Computed values

monoclinic Ag$_{8}$In$_{2}$Sn intermetallic (space group C2/m) by LDA → density of states N(E) averaged over approximately E$_{F}$ ± 0.4 eV 0.285 states/eV per atom
monoclinic cobalt tantalum selenide CoTa$_{2}$Se$_{6}$ (space group C2/m) by LDA (remark: doubtful: it includes the strain energy of another functional's geometry) → heat of formation -0.57 eV/atom
monoclinic SnGe$_{3}$Si$_{3}$ (space group Cm), substitutional phosphorus on the silicon site (site 5 of 6), substitution level 1/18 by r²SCAN → calculated occupied-unoccupied gap 0.000 eV
D022 TaAl$_{3}$, substitutional magnesium on the aluminum site (site 1 of 2), substitution level 1/27 by r2SCAN+rVV10 → density of states N(E) averaged over approximately E$_{F}$ ± 0.4 eV 0.188 states/eV per atom
tetragonal TaAl intermetallic (space group I4$_{1}$/amd), (001) facet, film thickness 10.7 Å by r²SCAN → workfunction 4.14 eV
tetragonal Y$_{4}$CS$_{3}$ (space group I4/mmm) by WC → density of states N(E) averaged over approximately E$_{F}$ ± 0.4 eV 0.300 states/eV per atom
CdSiSb2 (space group I-42d) by GLLB-SC → reciprocal of the direction-averaged inverse hole effective mass 0.080 m_e
MgPtAgGa (space group F-43m), Cd substituting for Mg, 1 in 8 by PET-OMat-S (machine-learned potential) → substitution energy 1.03 eV
rhombohedral Mn$_{2}$SSe$_{2}$ (space group R$\bar{3}$m) by r2SCAN+rVV10 → density of states N(E) averaged over approximately E$_{F}$ ± 0.2 eV 0.277 states/eV per atom, electron spin polarization in an energy window around E$_{F}$ 99.93 %, polycrystalline shear modulus in the Voigt-Reuss-Hill approximation 21.53 GPa, E$_{Hill}$ 55.27 GPa, c$_{11}$ 111.2 GPa, c$_{12}$ 37.18 GPa
monoclinic Hf$_{5}$S$_{8}$Se$_{2}$ (space group C2/m), 2D form, 2-layer stack by rVV10 → cleavage energy E$_{cl}$ 0.41 J m⁻²
cubic NbVMo$_{2}$ intermetallic (space group Fm$\bar{3}$m), neutral niobium vacancy defect, 32 atoms per supercell by PBEsol → density of states N(E) averaged over approximately E$_{F}$ ± 0.4 eV 0.818 states/eV per atom
Mg2Zn4GeO8 (space group I4/mmm) by PBE0 → calculated band-gap energy 4.23 eV